Calculations on ScNbRu2 in Fm-3m, #225 with r2SCAN meta-GGA yield a colour CIELAB (L*) of 79, a colour CIELAB (a*) of 2, a colour CIELAB (b*) of 0.00 and a colour CIELAB (C*) of 2. Calculations on ScAu in Pm-3m with r2SCAN meta-GGA yield a colour CIELAB (L*) of 63, a colour CIELAB (a*) of 18, a colour CIELAB (b*) of 7 and a colour CIELAB (C*) of 19.